Computed values

PtAl₂ (platinum dialuminide) [Fm-3m], B bound to the Al vacancy, B next to 3 Pt and 3 Al / r2SCAN / shortest boron-platinum distance 2.21 Å / shortest boron-aluminum distance 2.63 Å / B–vacancy distance (vacancy on the nearest ideal Al site) 0.71 Å